r2SCAN+rVV10 predicts that the etch step (*O)2SiCl2 + HCl(g) → (*O)SiCl3 + *OH (HCl breaking the Si-O back bond; once the site has reacted with 1 HCl) on α-cristobalite SiO2(101) with 4.9 single silanols per nm² (1.63 nm² cell) (remark: charges from the smooth valence density) has an atoms-in-molecules charge on the reacting silicon atom in the transition structure of 3.01 e, an atoms-in-molecules charge on the reacting oxygen atom in the transition structure of -1.54 e, an atoms-in-molecules charge on the reacting chlorine atom in the transition structure of -0.65 e and an atoms-in-molecules charge on the reacting hydrogen atom in the transition structure of 0.63 e.

r2SCAN+rVV10 predicts that the etch step (*C)3Si• + SF4(g) → (*C)3SiF + SF3(g) (the dangling bond taking F from SF4) on 4H-SiC(0001) surface with each topmost Si atom terminated by one H atom (0.98 nm² cell) (remark: on the hexagonally stacked one of this polytype's two terraces; charges from the smooth valence density) has an atoms-in-molecules charge on the reacting silicon atom in the transition structure of 2.33 e, an atoms-in-molecules charge on the reacting sulfur atom in the transition structure of 2.38 e and an atoms-in-molecules charge on the reacting fluorine atom in the transition structure of -0.68 e.